{"formula": "a-SiO2 slab carrying 1.4 free OH per nm² of surface", "case": "etch step (*O)Si(OH)3 + H2O(g) → *OH + Si(OH)4(g) (H2O breaking the last Si-O back bond; once the site has reacted with 2 H2O), at the Si that starts bonded to O at 1.61, O at 1.63, O at 1.63 and O at 1.63 Å, whose 1.63 Å bond breaks, 1.45 nm² cell", "xc": "HSE06-D3(BJ)//r²SCAN+rVV10", "remark": "r2SCAN+rVV10 missed its lab check on barriers; one patch of a glass that a learned potential made; one site of one small amorphous model; the reference surface relaxed to a lower form; the surface is metastable, as it has a lower form", "activation barrier (from the adsorbed state) [eV]": 1.61, "transition-state energy (relative to the separated reactants) [eV]": 0.94, "reverse barrier (from the adsorbed products) [eV]": 1.13, "overall barrier (largest rise from any state to a later one, desorption included) [eV]": 1.62}
{"formula": "ZnO", "sg": "#186", "case": "wurtzite structure, in tension along [2-1-13], other stresses relaxed", "xc": "DFT (r2SCAN)", "shortest Zn-O distance (among the unstrained crystal's neighbours, at the highest stress) [Å]": 1.97, "longest Zn-O distance (among the unstrained crystal's neighbours, at the highest stress) [Å]": 2.08}
{"formula": "V2N", "sg": "#162", "case": "vacancy-assisted lithium migration, on V's site, paired with a vacancy of V", "xc": "DFT (r2SCAN)", "remark": "a structure wasn't relaxed in its final electronic state", "Bader charge of Li (at the transition state) [e]": 0.83, "magnetic moment of Li (at the transition state) [μB]": 0.01, "relaxation volume (at the transition state) [Å³]": -2.3, "shortest Li-N distance (at the transition state) [Å]": 1.90, "shortest Li-V distance (at the transition state) [Å]": 2.36}
{"formula": "an O dangling bond (backed by one Si) near the interface of SiO2 on Si0.5Ge0.5(001) strained to Si", "case": "5.3 Å into the amorphous SiO2 from interface 1, total charge 0, reaction: O-H → bare O + H on a nearby anion", "xc": "hybrid DFT (HSE06)", "remark": "one path at one site in one model; not checked against measurements", "forward barrier [eV]": 2.92, "reverse barrier [eV]": 0.44, "reaction energy (final less initial state) [eV]": 2.47}
{"formula": "GaN", "case": "Fe_{Ga}–S_{N} center, charge +1, spin 5/2, about C3v symmetry, nucleus: S with 3 Ga at 2.26 Å and 1 Fe at 2.29 Å, part of the defect, 2.29 Å from the atom with the most spin", "xc": "r²SCAN on HSE06 geometries", "quadrupole coupling eQVzz/h of ³³S [MHz]": 0.95, "net spin on the atom (in its Voronoi cell) [electrons]": 0.139}
{"formula": "alpha-Al2O3", "sg": "R-3c", "case": "N on O's site, net spin 1 μB at charge +2 and 0 μB at charge +1", "xc": "DD-r²SCAN", "remark": "the spin is unsure", "mass-weighted displacement ΔQ between the charge states (+2/+1) [amu^½ Å]": 1.77, "largest displacement of an atom between the charge states (+2/+1) [Å]": 0.28}
{"formula": "wurtzite AlN", "sg": "P63mc", "case": "Ca on Al's site next to Ca on Al's site, charge 0, spin 1, about C1 symmetry, nucleus: N with 2 Al at 1.84 to 1.85 Å and 2 Ca at 2.21 to 2.27 Å, with the most spin", "xc": "r²SCAN on HSE06 geometries", "quadrupole coupling eQVzz/h of ¹⁴N [MHz]": 5.42, "net spin on the atom (in its Voronoi cell) [electrons]": 0.729}
{"formula": "cubic Y2O3", "case": "Ge_{Y}–N_{O} center, charge +1, spin 1/2, on the Y site with 6 O at a mean 2.28 Å, about C1 symmetry, nucleus: O with 4 Y at 2.25 to 2.32 Å, 3.12 Å from the atom with the most spin", "xc": "r²SCAN on HSE06 geometries", "quadrupole coupling eQVzz/h of ¹⁷O [MHz]": -0.98, "net spin on the atom (in its Voronoi cell) [electrons]": 0.010}
{"formula": "Gd-substituted polar orthorhombic Hf0.5Zr0.5O2 with Gd on 12.5% of cation sites and 3.12% of the O sites vacant to compensate it", "case": "clamped to the polar phase's (111) plane at 0% biaxial strain, in its own lowest orientation, one quasi-random Hf14Zr14Gd4O62 cell", "xc": "r²SCAN+rVV10", "volume per cation site [Å³]": 34.48, "mean in-plane stress (positive if tensile) [GPa]": 0.6}
{"formula": "reaction between adsorbed Al(CH3CH(CH2)CH3)2 and adsorbed RuF5 yielding Al(CH3CH(CH2)CH3)2F and RuF4 adsorbates on aluminum-terminated RuAl(100)", "xc": "harmonic transition-state theory on RPBE//rev-vdW-DF2", "remark": "a lower minimum lies just before the saddle; only an estimate, as no saddle converged", "log10 of the forward rate constant in s⁻¹ (200 °C, per site at unit coverages)": 10.7, "log10 of the forward rate constant in s⁻¹ (300 °C, per site at unit coverages)": 11.1, "log10 of the forward rate constant in s⁻¹ (400 °C, per site at unit coverages)": 11.4}
{"formula": "amorphous Ga-Zn oxide (Ga:Zn = 1:2)", "case": "O atom (bonded to 3 Ga; 2.61 Å from the defect) at interstitial H (charge -1; as H on metal; nearest metals Zn at 1.7 Å, Ga at 1.7 Å, Zn at 2.7 Å, Zn at 3.0 Å and Zn at 3.1 Å)", "xc": "LAK on r²SCAN geometries", "remark": "such values missed their lab check; a learned potential made the glass; usually not the lowest form at this charge", "quadrupole coupling C_Q of ¹⁷O [MHz]": 4.81}
{"formula": "polar orthorhombic (Pca21) HfO2 with Y on 6.25% of the cation sites and compensating vacancies on 1.56% of the O sites", "case": "clamped to the polar phase's (111) plane at -2% biaxial strain, in its own lowest orientation, one quasi-random Hf30Y2O63 cell", "xc": "r²SCAN+rVV10", "mean Bader charge of Y [e]": 2.23, "mean Bader charge of Hf [e]": 2.72, "mean Bader charge of O [e]": -1.37}
{"formula": "Mo(N(CH3)2)4(NH3)(ads) → Mo(N(CH3)2)4(NH2)(ads) + H(ads) on the Mo/N-terminated β-Mo2N(001) surface", "xc": "harmonic transition-state theory on RPBE//rev-vdW-DF2", "remark": "the barrier may be far too high, as the path may not begin at the reactant's lowest pose; only an estimate, as no saddle converged", "log10 of the forward rate constant in s⁻¹ (200 °C)": 7.7, "log10 of the forward rate constant in s⁻¹ (300 °C)": 8.6, "log10 of the forward rate constant in s⁻¹ (400 °C)": 9.2, "log10 of the backward rate constant in s⁻¹ (300 °C, per site at unit coverages)": -2.4}
{"formula": "Si0.5Ge0.5 (100) (2×1) dimer-reconstructed surface, one H per dimer atom, with 13.1 extra O/nm²", "case": "recoil ejection of SiO2(OH)2 from the surface, kick along the outward normal to the group SiO2(OH)2 as a whole with ligands that it shared with its neighbours, which has 1 O-Ge and 1 O-Si bonds to the surface and whose Si lies 1.80 Å below the highest atom, 1.22 nm² cell at 0 K, one trajectory after a recoil of 12.43 eV", "xc": "r²SCAN molecular dynamics", "remark": "may be off, as the trajectory didn't conserve energy well", "gain in potential energy (at 184.32 fs) [eV]": 9.35}
{"formula": "fourth transition state (TS4) of HF attack on the Si-O bond of the SiO2 model cluster SiF3-OSi(OH)3 in water", "case": "6 further explicit waters, etchant at 1 mol/L, associative path; at this point: Si-O breaks and H transfer", "xc": "B3LYP-D4/C-PCM", "Si-O distance (bond to the leaving group) [Å]": 2.797, "magnitude of the imaginary frequency [cm-1]": 47}
{"formula": "monoclinic ZrO2", "sg": "P21/c", "case": "Sc on Zr's site next to Ta on Zr's site, in its lowest form at each charge", "xc": "HSEsol", "remark": "the supercell may bias an open shell's anisotropy; not checked against measurements", "slope of the formation energy with tensile biaxial strain in the (001) plane (charge -1, Fermi level at the valence band top) [meV/%]": 34, "slope of the formation energy with tensile strain under uniaxial stress along [100] (charge -1, Fermi level at the valence band top) [meV/%]": -42}
{"formula": "4H-SiC", "sg": "P63mc", "case": "interstitial Zn, 4H polytype, neutral, averaged over directions", "xc": "PBEsol (partly with r²SCAN force constants) + T-matrix and Boltzmann transport", "remark": "the same calculation in r2SCAN missed its lab check; rough, as it's largely extrapolated to long waves; from a small supercell, whose images affect the defect strongly", "lattice thermal conductivity at 300 K (1e21 defects/cm³) [W/(m K)]": 53.3}
{"formula": "amorphous HfOF2", "case": "ligand transfer F* + Si(CH3)4 → CH3* + SiF(CH3)3, which hands CH3 to a top Hf atom (originally bonded to 6 F), 1.39 nm² cell", "xc": "r²SCAN+rVV10", "remark": "one site of one small amorphous model", "zero-point correction to the activation barrier (from the adsorbed state) [eV]": -0.02, "zero-point correction to the transition-state energy (relative to the separated reactants) [eV]": -0.02, "zero-point correction to the adsorption energy before reaction [eV]": 0, "zero-point correction to the reaction energy (from the separated reactants to the separated products) [eV]": -0.05}
{"formula": "ZrN", "sg": "#225", "case": "in tension along [110], other stresses relaxed", "xc": "RPBE", "remark": "past the first instability in r2SCAN", "true tensile stress (at 37.5% tensile strain) [GPa]": 40.2, "true tensile stress (at 40% tensile strain) [GPa]": 39.7, "true tensile stress (at 42.5% tensile strain) [GPa]": 38.9}
{"formula": "(100) surface of silicon, initially bare with p(2×2) buckled dimers, after addition of 10.2 chlorine atoms per square nanometer", "case": "one impact of a neutral 50 eV Ar atom, incident along the normal, aimed at a point 0.1 Å from the middle of the widest gap between the top atoms, on a line that passes 0.29 Å from Cl 1.1 Å below the top and 0.60 Å from Si 3.0 Å below the top, slab at 0 K, at the moment of the greatest force on the projectile", "xc": "r²SCAN+rVV10 on r²SCAN geometries", "remark": "not checked against measurements; one trajectory, not a mean", "potential energy (relative to the slab at rest and the projectile far away) [eV]": 25.30}
{"formula": "non-crystalline In-Zn oxide of metal composition In:Zn = 2:1", "case": "O atom (bonded to 3 In and 1 Zn; 2.74 Å from the defect) at interstitial H (charge +1; as a hydroxyl; nearest metals Zn at 2.4 Å, In at 2.5 Å, In at 2.6 Å, In at 2.7 Å and Zn at 2.8 Å)", "xc": "HSE06 on r²SCAN geometries", "remark": "such values missed their lab check; a learned potential made the glass", "quadrupole coupling C_Q of ¹⁷O [MHz]": 3.64}
{"formula": "chlorine-terminated m-HfO2(-111) with a Cl surface density of 9.2 nm⁻²", "case": "reaction Hf* + Cl* + Hacnac(g) → Hf(acnac)* + HCl(g) (acnac = 4-iminopent-2-en-2-olate) at a top Hf atom (originally bonded to 4 O and 3 Cl), 1.31 nm² cell", "xc": "rev-vdW-DF2//r²SCAN+rVV10", "remark": "not checked against measurements; includes the strain of a crowded layer; may include a rearrangement of the surface", "reaction energy of the ligand's uptake [eV]": -1.46}
{"formula": "the transition state for diffusion of S into the Si-terminated ZrSi2(021) surface", "case": "axes c < a < b, 1.6 S atoms/nm², between its most stable site on the surface and that up to 2.58 Å deep", "xc": "rev-vdW-DF2", "vibrational frequency of S in the fixed host (lower of two modes across the path) [cm⁻¹]": 241, "vibrational frequency of S in the fixed host (higher of two modes across the path) [cm⁻¹]": 386}
{"formula": "m-phase HfO2(010) film between TiN(001) contacts", "case": "O atom (bonded to 1 Al at 1.77 Å, 1 Hf at 1.99 Å and 1 Ti at 2.04 Å; bonded to the added Al; 2.0 Å into the monoclinic HfO2(010) from the electrode's outer plane) at Al on Hf's site (3.3 Å into the monoclinic HfO2(010) from the electrode's outer plane) in a stack", "xc": "DFT (r2SCAN)", "remark": "one small model of the interface; the stack has a lower, rebuilt form", "Bader charge of O (ground state) [e]": -1.44, "gain of electrons on the atom with a core hole (in the bands within about 1 eV of the Fermi level)": 0.00}